{"compound": "GeBi2Te4", "space_group": "R-3m", "system": "Sb substituting for Te (6-fold site), 1 in 16", "method": "optB88-vdW", "remark": "doubtful: it includes the strain energy of another functional's geometry", "substitution energy E_sub [eV]": 1.11}
{"compound": "SnGe3", "space_group": "No. 160", "system": "As_{Ge} defect (next to 1 Ge and 3 Sn), 1 in 21", "method": "DFT-r2SCAN", "substitution energy E_sub [eV]": 0.20}
{"compound": "BaYCu2O5", "space_group": "P4/mmm", "system": "Li substituting for Cu, 1 in 8", "method": "DFT-PBEsol", "remark": "doubtful: it includes the strain energy of another functional's geometry", "substitution energy E_sub [eV]": -1.65}
{"compound": "HfZr3O8", "space_group": "Pmm2", "system": "V substituting for Zr (site 2 of 2), 1 in 6", "method": "RPBE", "remark": "doubtful: it includes the strain energy of another functional's geometry", "substitution energy E_sub [eV]": 3.60}
{"compound": "ZrBeSi", "space_group": "No. 194", "system": "In_{Si} defect, 1 in 8", "method": "TPSS", "remark": "doubtful: it includes the strain energy of another functional's geometry", "substitution energy E_sub [eV]": 2.30}
{"compound": "Mo2SeTe3", "space_group": "No. 156", "system": "P_{Se} defect, 1 in 4", "method": "PET-OMat-S (machine-learned potential)", "remark": "doubtful: it includes the strain energy of another functional's geometry", "substitution energy E_sub [eV]": 0.98}
{"compound": "WMoSSe3", "space_group": "No. 156", "system": "N_{Se} defect (site 1 of 3), 1 in 12", "method": "vdW-DF2", "remark": "doubtful: it includes the strain energy of another functional's geometry", "substitution energy E_sub [eV]": 0.55}
{"compound": "Pt", "space_group": "Fm-3m", "system": "Zn substituting for Pt, 1 in 27", "method": "AM05", "remark": "doubtful: it includes the strain energy of another functional's geometry", "substitution energy E_sub [eV]": -1.54}
{"compound": "Ir2SbAsS2", "space_group": "P21", "system": "Sn substituting for Sb, 1 in 4", "method": "DFT-PBE", "remark": "doubtful: it includes the strain energy of another functional's geometry", "substitution energy E_sub [eV]": 0.92}
{"compound": "Ti6CN5", "space_group": "P2/m", "system": "Cr substituting for Ti (site 2 of 4), 1 in 12", "method": "DFT-PBE", "substitution energy E_sub [eV]": 2.76}
{"compound": "Ti3Se2Te4", "space_group": "No. 156", "system": "S_{Se} defect (site 1 of 2), 1 in 8", "method": "PBE+D3(BJ)", "substitution energy E_sub [eV]": -0.43}
{"compound": "rock-salt zirconium nitride", "system": "S_{N} defect, 1 in 16", "method": "DFT-r2SCAN", "remark": "doubtful", "substitution energy E_sub [eV]": 2.39}
{"compound": "TiV3O8", "space_group": "No. 65", "system": "N_{O} defect (site 1 of 3), 1 in 16", "method": "DFT-r2SCAN", "remark": "doubtful: it includes the strain energy of another functional's geometry", "substitution energy E_sub [eV]": 3.11}
{"compound": "rock-salt YAs", "space_group": "Fm-3m", "system": "Si substituting for As, 1 in 16", "method": "DFT-r2SCAN", "substitution energy E_sub [eV]": 2.72}
{"compound": "SnSi4Ge5", "space_group": "No. 8", "system": "Ga_{Si} defect (site 3 of 4), 1 in 12", "method": "PBE+D3(BJ)", "remark": "doubtful: it includes the strain energy of another functional's geometry", "substitution energy E_sub [eV]": 0.06}
{"compound": "Pb4CdSnTe6", "space_group": "No. 164", "system": "Sb_{Pb} defect (site 2 of 2), 1 in 12", "method": "DFT-PBE", "remark": "doubtful", "substitution energy E_sub [eV]": 1.12}